First-principles data

Ga2 Sc6 Sn1 [Immm] / DFT-r2SCAN / worst-axis resistivity scaling figure of merit ρ0 × λ 40.4 ×10⁻¹⁶ Ω m² / spin polarization P of the electric current 5 %
C2 Cu1 S1 Y4 [P-6m2] / DFT-r2SCAN / Y 4d partial density of states at the Fermi level per eV per Y atom 0.43 / Cu 3d partial density of states at the Fermi level per eV per Cu atom 0.042 / C 2p partial density of states at the Fermi level per eV per C atom 0.047 / S 3p partial density of states at the Fermi level per eV per S atom 0.020